Simulation summary

1. In2TiF6 (space group P63mc): r2SCAN formation energy from the elements -2.87 eV/atom
2. NaLaRhH6 (space group P42/mmc): r²SCAN+rVV10, from the Fermi surface mean plasma energy ħω_p 1.96 eV